Calculated properties

Task: estimate the r²SCAN result for trigonal In₃P₂As [#164] (-1% axial strain in the [0001] direction).
Answer: volume per atom 21 Å^3/atom

Task: estimate the optPBE-vdW result for NaLi3Be2Te4 [Cm].
Answer: effective mass of electrons 0.73 m0

Q: What does HSE06 give for Ti2Pt2Pd2InAl [P-4m2]?
A: The calculated band gap is 0.0 eV.

Task: estimate the HISS result for tetragonal Ca₂LaGaN [#123].
Answer: density of electronic states g(E) within roughly 0.2 eV on either side of the Fermi level 0.720 states/eV per atom

Task: estimate the PET-OMat-S (machine-learned potential) result for tetragonal TiCo₄Ge₃ [#139].
Answer: shear modulus (VRH average) 38.88 GPa, aggregate Young's modulus Y (VRH) 107.8 GPa, elastic tensor component C11 225.9 GPa, elastic tensor component C12 101.4 GPa, elastic tensor component C13 145.1 GPa and elastic tensor component C33 186.3 GPa

Q: What does HSE06 give for rhombohedral CrMo₃Ru₂ [#166] (-2.4% (112̄0) biaxial strain) (remark: without LO-TO splitting)?
A: The highest phonon wavenumber at q = 0 (without LO–TO splitting) is 418 cm^-1.

Q: What does TASK give for tetragonal Ca₂Ag₂SeTeF₂ [#99] (remark: doubtful)?
A: The reciprocal of the direction-averaged inverse hole effective mass is 0.734 m0.

Task: estimate the r2SCAN+rVV10 result for hexagonal HfVS₂Te₂ [#187] (lattice fixed to that of HfMoS₂Te₂).
Answer: wavenumber of the lowest-lying optical phonon at the Brillouin zone centre (negative if imaginary) 20.60 cm^-1

Task: estimate the HSE06 result for ZnNi2V2O8 [Cmce].
Answer: formation energy per atom -2.0 eV atom⁻¹

Task: estimate the r²SCAN result for tetragonal MgCuGa [#107] (lattice fixed to that of MgPdGa).
Answer: in-plane ρ0 × λ (⊥ c) 8.219 10⁻¹⁶ Ω m² and ρλ product along [001] 11.68 10⁻¹⁶ Ω m²

Q: What does PET-MAD-S 1.6 (machine-learned potential) give for tetragonal ZnY₂ScC [#123]?
A: The volume per atom is 22 Å^3/atom.

Q: What does r2SCAN+rVV10 give for cubic PdSi₂ [#225]?
A: The volume per atom is 16 Å^3/atom.